Simulation summary

crystal  space group  system  method  remark  result
RuVSi  I4mm  on the lattice of MoRuSi  TM  -  calculated band gap 0.00 eV
NiCr  P4/mmm  -  HISS  -  volume 10.5 Å³ per atom
MgB2C2  Pnnm  +3.6% shear strain between [010] and [001]  r2SCAN+D3(BJ)-ATM  without LO-TO splitting  highest zone-center phonon frequency 1172 cm⁻¹
Zn₂Pd₄YCa  P6̄m2  -  DFT-PBEsol  -  lowest optical phonon at the zone centre (negative if imaginary) 59.16 cm⁻¹; resistivity from phonons at 300 K (in the basal plane) 9.996 μΩ cm; resistivity from phonons at 300 K (along c) 21.07 μΩ cm; electron-phonon coupling constant λ 0.232; electrons' mean free path at 300 K 11.74 nm